Computed values

Calculations on HfLaAlTaO<sub>x</sub> glass (Hf:La:Al:Ta = 37:31:25:7) with r²SCAN+rVV10 (remark: a learned potential made the glass) yield a density ρ of 6.97 g/cc. With r²SCAN+rVV10, we obtain for amorphous Ge31Te48Se21 (remark: a learned potential made the glass) a Born effective charge averaged over Ge atoms of 2.15 e, a Born effective charge averaged over Se atoms of -1.64 e and a Born effective charge averaged over Te atoms of -0.68 e.